compound & system & functional & remark & result \\
\hline
gaseous AlCl(NHtBu) & name: (tert-butylamido)chloroaluminium & binary-encounter-Bethe (BEB) theory on Hartree-Fock orbitals with an ωB97M-V threshold & not checked against measurements & maximum of the total ionization cross section σ$_{ion}$(E) for electron collisions 18.6 Å²; electron energy E$_{max}$ at peak ionization cross section 72 eV \\
gaseous AlH3(NH3) & name: amminetrihydridoaluminium & binary-encounter-Bethe (BEB) theory on Hartree-Fock orbitals with an ωB97M-V threshold & not checked against measurements & maximum of the total ionization cross section σ$_{ion}$(E) for electron collisions 7.76 Å²; electron energy E$_{max}$ at peak ionization cross section 60 eV \\
gaseous ReO3(OH) & name: hydroxotrioxorhenium & binary-encounter-Bethe (BEB) theory on Hartree-Fock orbitals with an ωB97M-V threshold & not checked against measurements; Hartree-Fock's electronic state may differ from DFT's & maximum of the total ionization cross section σ$_{ion}$(E) for electron collisions 9.01 Å²; electron energy E$_{max}$ at peak ionization cross section 101 eV \\
gaseous MoBr2(CO)3 & name: dibromotricarbonylmolybdenum & binary-encounter-Bethe (BEB) theory on Hartree-Fock orbitals with an ωB97M-V threshold & not checked against measurements; Hartree-Fock's electronic state may differ from DFT's; a ground state's spin is unsure & maximum of the total ionization cross section σ$_{ion}$(E) for electron collisions 19.2 Å²; electron energy E$_{max}$ at peak ionization cross section 78 eV \\
gaseous Ru(PF3)3 & name: tris(trifluorophosphine)ruthenium & binary-encounter-Bethe (BEB) theory on Hartree-Fock orbitals with an ωB97M-V threshold & not checked against measurements; Hartree-Fock's electronic state may differ from DFT's; a ground state's spin is unsure & maximum of the total ionization cross section σ$_{ion}$(E) for electron collisions 19.7 Å²; electron energy E$_{max}$ at peak ionization cross section 108 eV \\
gaseous SiOClBr & name: bromochlorooxosilicon & binary-encounter-Bethe (BEB) theory on Hartree-Fock orbitals with an ωB97M-V threshold & not checked against measurements & maximum of the total ionization cross section σ$_{ion}$(E) for electron collisions 10.1 Å²; electron energy E$_{max}$ at peak ionization cross section 76 eV \\
gaseous RhCp(CO)(py) & name: carbonyl(cyclopentadienyl)(pyridine)rhodium & binary-encounter-Bethe (BEB) theory on Hartree-Fock orbitals with an ωB97M-V threshold & not checked against measurements; Hartree-Fock's electronic state may differ from DFT's & maximum of the total ionization cross section σ$_{ion}$(E) for electron collisions 31.4 Å²; electron energy E$_{max}$ at peak ionization cross section 78 eV \\
gaseous MoO2ClI & name: chloroiododioxomolybdenum & binary-encounter-Bethe (BEB) theory on Hartree-Fock orbitals with an ωB97M-V threshold & not checked against measurements; Hartree-Fock's electronic state may differ from DFT's & maximum of the total ionization cross section σ$_{ion}$(E) for electron collisions 13.4 Å²; electron energy E$_{max}$ at peak ionization cross section 76 eV \\
gaseous ReO2Br & name: bromodioxorhenium & binary-encounter-Bethe (BEB) theory on Hartree-Fock orbitals with an ωB97M-V threshold & not checked against measurements; Hartree-Fock's electronic state may differ from DFT's & maximum of the total ionization cross section σ$_{ion}$(E) for electron collisions 9.95 Å²; electron energy E$_{max}$ at peak ionization cross section 82 eV \\
gaseous GeHF2Cl & name: chlorodifluorogermane & binary-encounter-Bethe (BEB) theory on Hartree-Fock orbitals with an ωB97M-V threshold & - & maximum of the total ionization cross section σ$_{ion}$(E) for electron collisions 7.42 Å² \\
gaseous RhMeF2 & name: difluoro(methyl)rhodium & binary-encounter-Bethe (BEB) theory on Hartree-Fock orbitals with an ωB97M-V threshold & not checked against measurements; Hartree-Fock's electronic state may differ from DFT's & maximum of the total ionization cross section σ$_{ion}$(E) for electron collisions 9.02 Å²; electron energy E$_{max}$ at peak ionization cross section 100 eV \\
gaseous Ni(C2H4)(CO)2 & name: dicarbonyl(ethylene)nickel & binary-encounter-Bethe (BEB) theory on Hartree-Fock orbitals with an ωB97M-V threshold & not checked against measurements; its ionization threshold is unsure; Hartree-Fock's electronic state may differ from DFT's & maximum of the total ionization cross section σ$_{ion}$(E) for electron collisions 12.8 Å²; electron energy E$_{max}$ at peak ionization cross section 100 eV \\